DFT results

r²SCAN predicts that LaRh6Ge3Sb (space group P-6m2) has a nearest-neighbour Rh–Ge distance of 2.50 Å, a nearest-neighbour Rh–Sb distance of 2.58 Å and a nearest-neighbour La–Rh distance of 3.16 Å.
r²SCAN gives MgPd6In (space group I4mm) a nearest-neighbour Mg–Pd distance of 2.76 Å, a first-neighbor distance r(Pd–Pd) of 2.76 Å and a nearest-neighbour Pd–In distance of 2.80 Å.
r²SCAN predicts that Na2HgGaF8 (space group Cmmm) has a nearest-neighbour Ga–F distance of 1.83 Å, a nearest-neighbour Hg–F distance of 2.02 Å and a nearest-neighbour Na–F distance of 2.21 Å.
r²SCAN predicts that Mg4Pd3Au2 (space group C2/m) has a nearest-neighbour Mg–Pd distance of 2.67 Å and a nearest-neighbour Mg–Au distance of 2.76 Å.
r²SCAN predicts that TaNb4W4 (space group I4/mmm) has a first-neighbor distance r(W–W) of 2.76 Å, a nearest-neighbour Nb–W distance of 2.77 Å and a nearest-neighbour Ta–W distance of 2.83 Å.
r²SCAN gives CaTcF6 (space group P312) a nearest-neighbour Tc–F distance of 1.94 Å and a nearest-neighbour Ca–F distance of 2.26 Å.
r²SCAN gives Ni2CoPdTe6 (space group R3) a nearest-neighbour Co–Te distance of 2.56 Å, a nearest-neighbour Ni–Te distance of 2.58 Å and a nearest-neighbour Pd–Te distance of 2.70 Å.
r²SCAN predicts that VWCo6 (space group P-6m2) has a first-neighbor distance r(Co–Co) of 2.44 Å, a nearest-neighbour V–Co distance of 2.50 Å and a nearest-neighbour W–Co distance of 2.51 Å.
r²SCAN predicts that Co3Cu2Ga8 (space group Cmmm) has a nearest-neighbour Co–Ga distance of 2.41 Å and a nearest-neighbour Cu–Ga distance of 2.43 Å.
r²SCAN gives Ti2TaAl5 (space group I4/mmm) a nearest-neighbour Ti–Al distance of 2.75 Å and a nearest-neighbour Ta–Al distance of 2.78 Å.
r²SCAN predicts that Ti2MoIn (space group P4/mmm) has a nearest-neighbour Ti–Mo distance of 2.72 Å and a nearest-neighbour Ti–In distance of 2.94 Å.
r²SCAN predicts that Sc5Sn2 (space group C2/c) has a nearest-neighbour Sc–Sn distance of 3.00 Å.